Simulation summary

HSE06 predicts that CNb₂Pb (space group P6₃/mmc) has a lowest optical phonon frequency at Γ (imaginary shown as negative) of 51.43 cm-1.
PBEsol predicts that Pt3Si2 (space group P-3m1) has a lowest optical phonon frequency at Γ (imaginary shown as negative) of 71.15 cm-1.
optPBE-vdW gives TeSe2 (space group C2/m) (+2% uniaxial strain along [001], other dimensions held) a lowest optical phonon frequency at Γ (imaginary shown as negative) of -70.36 cm-1.
PBEsol gives B₅P₃Sb₂ (space group R3m) a lowest optical phonon frequency at Γ (imaginary shown as negative) of 79.12 cm-1.
HSE06+D3 predicts that titanium dibromide (TiBr₂) (space group R3m) has a lowest optical phonon frequency at Γ (imaginary shown as negative) of 126.9 cm-1.
PBEsol predicts that Al₅Ir₄Mo (space group P4/mmm) has a lowest optical phonon frequency at Γ (imaginary shown as negative) of 65.66 cm-1.
MACE-MPA-0 (machine-learned potential) gives MgPtTiZn (space group F4̄3m) a lowest optical phonon frequency at Γ (imaginary shown as negative) of 88.37 cm-1.
LDA gives carbon dioxide (CO₂) (space group R3̄c) a lowest optical phonon frequency at Γ (imaginary shown as negative) of -47.09 cm-1.